Computed values

gaseous Ba(C5Me5)2(C4H13N3) (C4H13N3 has SMILES NCCNCCN), from the crystal with space group C2/c, Z = 4 per primitive cell, ordered model of the disordered structure by rev-vdW-DF2 => lowest harmonic wavenumber 7 cm-1